First-principles data

| compound | case | theory | remark | stacking energy ΔE<sub>stack</sub> relative to the AbBcA BaCcB registry [meV per unit cell] | perpendicular distance between facing atomic planes of neighbouring layers [Å] |
|---|---|---|---|---|---|
| a bilayer of α-In2Se3 (fourfold side up) on α-In2Se3 (fourfold side down) midway between AbBcA BaCcB and AbBcA CbAaC stacking | at +1% biaxial strain, sites lettered from the bottom, anions in capitals | DFT-LDA | not checked against measurements | 27.11 | 2.909 |